DFT results

Within r2SCAN, orthorhombic Al6Ag2NiMo [Amm2] (9 GPa) is found to have a DOS within ~0.2 eV of EF of 0.275 states/eV per atom.